Within DFT (r2SCAN), an O atom (bonded to 1 In, 1 Ga and 1 Zn; 2.66 Å from the defect) at an O vacancy holding one H (charge -1; as H on metal; the missing O was bonded to 2 Ga and 1 Zn; nearest metals Zn at 1.4 Å, Ga at 1.4 Å, Ga at 2.0 Å, Zn at 3.4 Å and Zn at 3.7 Å) in amorphous InGaZnO4 (cooled at 3 K/ps) (remark: such values missed their lab check; a learned potential made the glass; it may ionize in a larger cell; metals trap two of the electrons, and in HSE06 such forms are almost never as stable as charge +1) is found to have a ¹⁷O NMR quadrupolar coupling parameter C_Q of 5.32 MHz and a η_Q of 0.78. Within HSE06 ΔSCF on r2SCAN+rVV10 geometries, a Cl atom (in Cl3H2MoN; bonded to Mo; accepting 2 H bonds from O) of the adsorbed product of the step O-MoCl4* + NH3 → O-MoCl3(NH2)* + HCl (earlier: MoCl5 binds at O-H and loses Cl as HCl) on α-cristobalite SiO2(101) surface with 4.9 single silanol groups per nm² (coverage 0.61 per nm²) (remark: not checked against measurements; the product may have lower forms) is found to have a chemical shift ΔE_b of the chlorine 2p3/2 binding energy relative to chlorine bonded to hydrogen in HCl vapour of -2.79 eV. N_S substitutional impurity in unsupported Janus monolayer MoSSe with 2H structure was studied in hybrid DFT (HSE06) (remark: such values missed their lab check), where its transition level ε(−/0) measured from the VBM equals 1.10 eV, its transition level ε(−/0) measured down from the CBM equals 1.00 eV and its ε(0/-1) − E_vac equals -4.96 eV. Within hybrid DFT (HSE06), a Mn-on-Zr substitution in t-ZrO2 (remark: less sure for a partly filled d or f shell; a charge may not be stable; the host's gap may be too narrow; this method missed its lab check) is found to have a transition level ε(2+/3+) measured from the VBM of 0.15 eV and a transition level ε(2+/3+) measured down from the CBM of 5.59 eV.